Calculated properties

According to transition-state theory on r2SCAN+rVV10 (no better than guessing on published processes), the initial uptake of bis(ethylcyclopentadienyl)ruthenium after the inhibitor trimethoxy(propyl)silane (100 Pa; a layer with a one-molecule gap in each cell wherever it stays) on bare TiN(100) surface relative to an amorphous Si3N4 surface with NH2 and NH densities of 4.3 and 4.3 nm⁻² (precursor at 10 Pa) (remark: this method missed its lab check on sticking probabilities; first steps on ideal surfaces, not a film's selectivity; one patch of a glass that a learned potential made; the slab has a lower form; this approach missed its lab check on selectivity) has a log10 of the uptake rate on TiN(100) over that on Si3N4 (150 °C) of 18.3.